Simulation summary

Within r²SCAN, AlFe5 [Cmmm, #65] is found to have a ΔEf of -0.11 eV/atom. AlNbPt2 [P4/mmm, #123] was studied in r²SCAN, where its ΔEf equals -0.88 eV/atom. Within r²SCAN, Al5Mg7Ba [Imm2, #44] is found to have a ΔEf of -0.09 eV/atom. Within r²SCAN, Rh2Mg2Ca [P4/mbm, #127] is found to have a ΔEf of -0.39 eV/atom. CaGaBi2 [P4/mmm] was studied in r2SCAN+rVV10, where its ΔEf equals -0.39 eV/atom. Within r²SCAN, CeCm4N5 [R-3m, #166] is found to have a ΔEf of -1.60 eV/atom. Within r2SCAN+rVV10, Cs3Al2Bi3 [P21/m] is found to have a ΔEf of -0.44 eV/atom. Within r2SCAN+rVV10, Ho3CsTe5 [Pnma, #62] is found to have a ΔEf of -1.68 eV/atom. Within r²SCAN, IrSrGe [P63/mmc, #194] is found to have a ΔEf of -0.63 eV/atom. Ir6Ni5W [Immm, #71] was studied in r²SCAN, where its ΔEf equals -0.05 eV/atom. CoMo3Zr2 [R-3m, #166] was studied in r²SCAN, where its ΔEf equals -0.09 eV/atom. Cu10MgY [Pmmm, #47] was studied in r²SCAN, where its ΔEf equals -0.10 eV/atom. Within r2SCAN+U, TiCrMg30O32 [P4/mmm, #123] is found to have a ΔEf of -2.97 eV/atom. TaMg2Li3O6 [C2/m, #12] was studied in r²SCAN, where its ΔEf equals -2.78 eV/atom. Within r²SCAN, ZrMgSc [I4mm, #107] is found to have a ΔEf of -0.03 eV/atom. Within r²SCAN, W2ZnMgN4 [P-3m1, #164] is found to have a ΔEf of -0.70 eV/atom.